Simulation summary

Ag2AlBS4 [I-4] / PET-OMat-S (machine-learned potential) / V/N 18.9 A^3/atom
Mg₄S₂SeTe [Cm] / PET-OMAD-S (machine-learned potential) / V/N 20.2 A^3/atom
LaGaAsF [P4/nmm] / PET-MAD-S 1.6 (machine-learned potential) / V/N 20.5 A^3/atom
VCo [Cmmm] / DFT (PBEsol) / V/N 11.3 A^3/atom
WMoSi₂C₄ [P3m1], +1% uniaxial deformation along [0001] / OFR2 / V/N 11.6 A^3/atom
Ga₃B₂As₄Sb [Cm] / DFT (PBEsol) / V/N 19.6 A^3/atom
Pt10InSn [C2/m] / r2SCAN-L / V/N 16.3 A^3/atom
K₂ZnGeO₄ [I4̄] / BLYP+U / V/N 16.4 A^3/atom